Calculated properties

| compound | space group | case | functional | remark | result |
|---|---|---|---|---|---|
| Ga7AlAs8 | F-43m | Ag on Al's site, an ordered alloy | r2SCAN meta-GGA | - | nearest-neighbour distance d_NN of Ag (neighbour: As), charge -1 2.51 Å; magnitude of the Ag displacement from its lattice site for defect charge -1 0.05 Å; nearest-neighbour distance d_NN of Ag (neighbour: As), charge -2 2.49 Å; magnitude of the Ag displacement from its lattice site for defect charge -2 0.02 Å |
| the reaction Al(CH3CH(CH2)CH3)3* → Al(CH3CH(CH2)CH3)2* + CH3CH(CH2)CH3* on Al-terminated RuAl(100) precovered with 1.9 Me-amd per nm² | - | 1.61 nm² cell, Me-amd: N,N'-dimethylacetamidinate | harmonic transition-state theory on r2SCAN+rVV10//rev-vdW-DF2 | the same calculation in rev-vdW-DF2 missed its lab check on clean surfaces' barriers; the barrier may be far too high, as the path may not begin at the reactant's lowest pose; the saddle has no imaginary mode on a rigid slab; may be too fast, as any rise to the separated fragments isn't counted | base-10 logarithm of the forward reaction rate constant in s⁻¹ at 200 °C 5.3; base-10 logarithm of the forward reaction rate constant in s⁻¹ at 300 °C 6.7; base-10 logarithm of the forward reaction rate constant in s⁻¹ at 400 °C 7.8 |
| 4H-silicon carbide | P63mc | defect pair of antisite Si on the C sublattice and a Cl-for-C substitution, 4H polytype, charge +1, on the C site with 4 Si at 1.88 to 1.90 Å and the C site with 4 Si at 1.89 Å, atom: C with 4 Si at 1.82 to 1.91 Å, 3.1 Å from the defect | PBEsol ΔSCF on r2SCAN geometries | such values missed their lab check | C 1s binding energy shift with respect to the corresponding site in the pristine bulk 0.70 eV; ΔE_B(C 1s) relative to the perfect-crystal C site average 0.68 eV |
| titanium disilicide | Cmcm | Y diffusion via vacancies, replacing titanium, paired with a titanium vacancy, axes a < c < b, rich limits from the pure elements or spontaneous vacancy formation, competing compounds not considered | r2SCAN meta-GGA | this method missed its lab check; an upper bound; diffusion in real samples may be far faster | E_a for diffusion, equilibrium c_v, Ti-rich 8.22 eV; E_a for diffusion, equilibrium c_v, Si-rich 6.81 eV |
| added hydrogen atom in amorphous Ta75Si25 | - | one simulation cell, energetically preferred site, four Ta atoms at 1.96, 1.97, 1.98 and 2.09 Å, ZPE neglected | RPBE on rescaled r2SCAN geometries | the same calculation in r2SCAN missed its lab check on diffusion barriers; a learned potential made the glass | dissolution energy per atom from gaseous H2 at the most stable site -0.30 eV |
| pristine (100) face of TiC | - | ordered monolayer of the phosphonic acid C8H19O3P (R-PO(OH)2 → RPO3H* + ½ H2, R = octyl), 3.06 × 10¹⁴ molecules/cm², 2 per cell | r2SCAN+rVV10 on rev-vdW-DF2 geometries | this kind of calculation missed its lab check; such changes were mostly too negative | ΔWF upon coating -0.18 eV |
| polar Pca2_1 HfO2(001) slab between the (110) faces of two tungsten electrodes shorted together | - | 8 cation planes thick, bcc W strained to fit the film, abrupt single-domain model, polarization counted from cubic fluorite, with 1 O added for each outermost cation at its top interface, polarized away from the top interface | PBEsol on r2SCAN+rVV10 geometries | not checked against measurements; includes any change in the interface's reconstruction | O insertion energy at the stoichiometric interface (μ_O from O2 at 0 K, no correction applied) -3.89 eV per O added |
| amorphous Ga-Zn oxide (Ga:Zn = 1:1) | - | Ga atom (bonded to 5 O at 1.86 to 2.23 Å), defect-free, quenched sample 4 | LAK on r2SCAN geometries | such values missed their lab check; a learned potential made the glass | gallium-71 quadrupolar coupling C_Q -16.5 MHz |
| amorphous In-Zn oxide (In:Zn = 1:3) | - | O atom (of a hydroxyl; neighbours Zn at 2.00 Å (which has 4 O), Zn at 2.01 Å (4 O), Zn at 2.07 Å (5 O); H at 0.968 Å; 0.97 Å from the defect) at an O vacancy holding two H (charge +2; as one H on metal and a hydroxyl; the missing O was bonded to 3 In and 1 Zn; nearest metals Zn at 1.7 Å, In at 2.0 Å, In at 2.6 Å, In at 3.0 Å and In at 3.6 Å) | r2SCAN meta-GGA | such values missed their lab check; a learned potential made the glass | ¹⁷O C_Q -6.38 MHz; asymmetry parameter of the nuclear quadrupole interaction 0.07 |
| the reaction Sc(MeCp)3* → Sc(cyclo[C(CH2)CHCHCHCH])(MeCp)2* + H* on Al/Sc-terminated Al3Sc(111) precovered with 2.5 CH3CH(CH2)CH3 per nm² | - | 2.03 nm² cell | rev-vdW-DF2 | this method missed its lab check on clean surfaces' barriers; the surface itself rearranges; the layer rearranges into a higher form than its reference, and a lower one may exist | activation barrier relative to the adsorbed reactant 1.32 eV; transition-state destabilisation relative to the clean surface, both energies referenced to the gas (positive = less stable) 0.13 eV |
| molybdenum monocarbide | P-6m2 | Rh_i migration | r2SCAN meta-GGA | - | Q_Bader(Rh), lowest-energy state -0.39 e; Rh magnetic moment in the lowest-energy configuration 0 μ_B; defect relaxation volume in the ground state 18.3 Å3; minimum Rh-C distance in the ground state 2.03 Å; minimum Rh-Mo distance in the ground state 2.27 Å |
| Ge3N4 | P63/m | β-Si3N4-type structure, in shear on (01-10) along [0001], other stresses relaxed | r2SCAN meta-GGA | - | minimum acoustic wave modulus ρv_min² (21% shear strain) 25.8 GPa |
| gas-phase reaction TaF2 → TaF + F | - | - | a collision-limit estimate on CCSD(T)//PBE0-D3(BJ) | not checked against measurements; a ground state's spin is unsure; spin-orbit coupling is treated only roughly; the program warned about an electronic state | log10(k∞,max/s⁻¹) at 200 °C -55.2; log10(k∞,max/s⁻¹) at 300 °C -42.8; log10(k∞,max/s⁻¹) at 400 °C -34.0 |
| amorphous phase of Ru36Si24N40 | - | melt-quench model | GGA-PBEsol | some light atoms bonded to each other; its elements have begun to separate, so it may depend on the cell's size; not fully relaxed; a learned potential made the glass | smallest distance between two silicon atoms 2.41 Å; shortest Si–Ru distance 2.26 Å; shortest Si–N distance 1.65 Å; smallest distance between two ruthenium atoms 2.37 Å; shortest Ru–N distance 1.78 Å; smallest distance between two nitrogen atoms 1.12 Å |
| reaction AlH2(Me-amd)* → AlH(Me-amd)* + H* on Co(0001) | - | Me-amd: N,N'-dimethylacetamidinate | harmonic transition-state theory on r2SCAN+rVV10//rev-vdW-DF2 | the same calculation in rev-vdW-DF2 missed its lab check on barriers; the barrier may be too low, as DFT didn't follow the whole path | base-10 logarithm of the forward reaction rate constant in s⁻¹ at 200 °C 13.0; base-10 logarithm of the forward reaction rate constant in s⁻¹ at 300 °C 13.1; base-10 logarithm of the forward reaction rate constant in s⁻¹ at 400 °C 13.1; log10 of the reverse rate coefficient in s⁻¹ per surface site at 300 °C, for unit coverages of the reacting species 3.2; log10 of the reactive sticking coefficient at 300 °C 0.0 |
| aqueous conversion of [Zr(C3H7NO2)(OH)4(H2O)] (octahedral, singlet, ligand bound by 1 carboxyl O, protonated at amine N) to [Zr(C3H6NO2)(OH)3(H2O)] (octahedral, singlet, ligand bound by 1 amine N and 1 carboxyl O) | - | balanced by liquid water; ligand, in any protonation state: β-alaninate | ωB97M-V/SMD//B3LYP-D4 with 12 explicit outer waters and a learned potential's vibrations | not checked against measurements; unsure by about 10 kJ/mol | ΔG° at 25 °C 23.0 kJ mol⁻¹ |
| hafnium diboride | P6/mmm | - | r2SCAN meta-GGA | - | mean net Bader charge per Hf atom 1.64 e; mean net Bader charge per B atom -0.82 e |
| amorphous InGaZnO4 slab bearing 6.9 OH per square nanometer of surface | - | band of the Ga-O stretch of OH bonded to Ga (the lower in wavenumber of 2 such; one mode per cell) at the reacting site before the step O-H* + TiCl4 → O-TiCl3* + HCl, cell area 1.2 nm² | GGA-PBEsol | such values missed their lab check in r2SCAN+rVV10; one small patch, and a learned potential made the glass | harmonic vibrational frequency 605 cm^-1 |
| V_Ga close to the coherent Al0.25Ga0.75N/GaN(0001) heterointerface, Al0.25Ga0.75N strained to GaN | - | in GaN, 4.2 Å from interface 2 (GaN (000-1), N face, against Al0.25Ga0.75N), 4 N neighbours | r2SCAN meta-GGA | one site in one model; one charge is only metastable; the defect moves or rebonds away from this site; a broken-symmetry spin state; the same calculation in HSE06 missed its lab check | ε(+2/+1) − E_VBM, GaN -0.05 eV |
| a-In-Zn-O (cation ratio In:Zn = 1:2) | - | O atom (neighbours Zn at 1.94 Å (which has 4 O), In at 2.10 Å (5 O), Zn at 2.15 Å (4 O), Zn at 2.18 Å (5 O), Zn at 2.26 Å (5 O)), melt-quench model no. 5, without defects | HSE06 ΔSCF on r2SCAN geometries | not checked against measurements; a learned potential made the glass | O 1s XPS binding energy shift vs. the mean over O atoms in the defect-free film 0.09 eV |
| gaseous CuO2 | - | name: copper dioxide | binary-encounter-Bethe (BEB) theory on Hartree-Fock orbitals with an ωB97M-V threshold | not checked against measurements; its ionization threshold is unsure; a ground state's spin is unsure | 12 eV total electron ionisation (EI) cross-section 0.0489 Å²; 15 eV total electron ionisation (EI) cross-section 0.289 Å²; 20 eV total electron ionisation (EI) cross-section 1.15 Å² |
| gaseous SiF(NH2)3 | - | name: triaminofluorosilane | G0W0@ωB97X-D3(BJ)//ωB97X-D3(BJ) | - | binding energy of occupied level 1 counted down from the HOMO, degenerate levels counted once 9.8 eV; binding energy of occupied level 2 counted down from the HOMO, degenerate levels counted once 10.5 eV; binding energy of occupied level 3 counted down from the HOMO, degenerate levels counted once 11.0 eV; binding energy of occupied level 4 counted down from the HOMO, degenerate levels counted once 14.0 eV; binding energy of occupied level 5 counted down from the HOMO, degenerate levels counted once 14.0 eV; binding energy of occupied level 6 counted down from the HOMO, degenerate levels counted once 15.4 eV |
| palladium silicide | P-62m | Cl bound to the Pd vacancy, lowest of the inequivalent Pd sites, Cl with 6 Pd and 5 Si neighbours, host Si displaced from lattice sites, vacancy formation included, Cl referenced to Cl2 gas, removed Pd to the pure element | PBEsol on rescaled r2SCAN geometries | not checked against measurements | dissolution energy neglecting zero-point vibrations 2.74 eV; solution energy E_sol with r²SCAN ZPE 2.75 eV |
| lone Ru adatom on 1.5% biaxially compressed Ag(111) | - | - | RPBE | not checked against measurements | lowest-barrier direction's hop activation energy 0.011 eV |
| a single Ni adatom on Al(111) under 3% of biaxial compression | - | - | RPBE | not checked against measurements | lowest-barrier direction's hop activation energy 0.062 eV; adatom–surface atom exchange barrier, E_ex 0.450 eV |
| gaseous Y(iPr)Cl2 | - | name: dichloro(isopropyl)yttrium | ωB97M-V//ωB97X-D3(BJ) | - | C 2p contribution to the orbital from which the electron is removed in vertical ionisation 64 %; H 1s contribution to the orbital from which the electron is removed in vertical ionisation 13 %; Y 4d contribution to the orbital from which the electron is removed in vertical ionisation 11 %; share of the vertical-ionization hole orbital not accounted for by the isolated atoms' occupied shells 5 %; rms radius of the orbital vacated by ionization without geometry relaxation 1.6 Å |
| PtS2/MgCl2 heterostructure (PtS2 bottom, MgCl2 top), layers parallel, midway between AbC AbC and AbC BcA stacking | - | bottom-up stacking notation, uppercase anions, strained into a commensurate 1×1 cell | rev-vdW-DF2 | not checked against measurements | total energy relative to the AbC AbC-stacked bilayer 13.22 meV per unit cell; van der Waals gap (distance between facing atomic planes) 3.179 Å; potential step (top vacuum minus bottom vacuum) 167.5 mV |
| (0001) slab in vacuum with 2 cation layers cleaved from bulk wurtzite AlN (space group P6_3mc) | - | 2×2 slab, positive and negative faces covered with OH⁻ and H⁺, respectively, at 3 per 33 Å² each | r2SCAN+rVV10 | not checked against measurements; it may have no barrier to the lower form; only metastable | average cation Bader charge in cation layer 1 (counted from the positive polar surface) 2.43 e; average cation Bader charge in cation layer 2 (counted from the positive polar surface) 2.41 e |
| amorphous SiOₓ (x = 1.5) containing one interstitial Y atom | - | total cell charge 0, mean over cells of the lowest-energy site | DD-PBE0 on r2SCAN geometries | not checked against measurements; the glass is a bond-switching model | formation energy with μ_Y set to the energy of an isolated Y atom -3.15 eV |
| Al2SbAs | P-4m2 | Pd on Al's site, an ordered alloy | HSE06 hybrid DFT | a charge may not be stable | q_min (lowest stable charge state) -2 e |
| pristine (110) face of NiAl | - | ordered monolayer of the phosphonic acid C18H39O3P (R-PO(OH)2 → RPO3* + H2, R = octadecyl), 4.33 × 10¹⁴ molecules/cm², 1 per cell | r2SCAN+rVV10 on rev-vdW-DF2 geometries | this kind of calculation missed its lab check; such changes were mostly too negative | ΔWF upon coating -2.17 eV |
| Cu_Ti in a-TiSi | - | average over sites | RPBE on r2SCAN geometries | not checked against measurements; a learned potential made the glass; other atoms move most in some hops; some hops differ from the host atom's; sites were chosen for an easy hop of the host's atom | relative activation energy for vacancy hopping vs Ti (barrier difference less binding) -0.52 eV |